Within PBEsol (partly with r²SCAN force constants) + T-matrix and Boltzmann transport, substitutional Mo on the Si site in beta-SiC (charge +2, no free-carrier scattering, 1e20 defects/cm³) (remark: the same calculation in r2SCAN missed its lab check on dopants that give free carriers; may not be converged in the phonon mesh; from a small supercell, whose images affect the defect strongly) is found to have a lattice thermal conductivity at 300 K (with only the defect's mass change) of 213 W/(m K).